Simulation summary

Q: What does rev-vdW-DF2 give for the reaction Ru(cymene)(chd)* → Ru(cyclo[C(CH(CH3)2)CHCHC(CH2)CHCH])(chd)* + H* on Ru(0001) (chd: 1,3-cyclohexadiene, cymene: p-cymene) (remark: this method puts whole depositions too far uphill)?
A: The ΔE_rxn (species adsorbed separately) is -2.82 eV.

Q: What does RPBE//rev-vdW-DF2 give for SiC(ads) → C(ads) + Si(ads) on Mo(321) (remark: not checked against measurements)?
A: The ΔE_rxn (species adsorbed separately) is 0.04 eV.

Q: What does optB88-vdW//rev-vdW-DF2 give for *BHCl → *BCl + *H over Rh(111) (remark: not checked against measurements)?
A: The ΔE_rxn (species adsorbed separately) is -0.84 eV.

Q: What does optB88-vdW//r2SCAN+rVV10 give for the reaction Mo(CO)3(cht·H)* + H2 → Mo(CO)2(cht·H)(H2)* + CO on amorphous SiO2 with 4.1 OH per nm², carrying the product of O-H* + Mo(cht)(CO)3 → O-Mo(CO)3(cht·H)* (1.45 nm² surface unit cell) (remark: not checked against measurements; one patch of a glass that a learned potential made; the slab has a lower form)?
A: The reaction energy from the separated reactants to the separated products is 1.11 eV.